Computed values

| Crystal | Case | Method | Remark | Adsorption energy of the intact molecule, negative when bound [eV] |
|---|---|---|---|---|
| clean W(110) | AlCl3 adsorbed on a full inhibitor layer of butanethiol (bound by BuSH → C4H9S* + ½ H2; 6.1 per nm²), 1.48 nm² cell | optB88-vdW//r²SCAN+rVV10 | not checked against measurements | -0.49 |